tantalum carbide in Fm-3m, Rh impurity, Δμi ≤ 0 and vacancy E_f ≥ 0 as the only bounds on the rich limits, no limits from other compounds by DFT (r2SCAN) (remark: this method missed its lab check) => equilibrium activation energy of diffusion by Ta vacancies, from its most stable site (Ta-rich) 6.92 eV, equilibrium activation energy of diffusion by C vacancies, from its most stable site (Ta-rich) 3.58 eV, equilibrium activation energy of diffusion by Ta vacancies, from its most stable site (C-rich) 6.29 eV, equilibrium activation energy of diffusion by C vacancies, from its most stable site (C-rich) 5.47 eV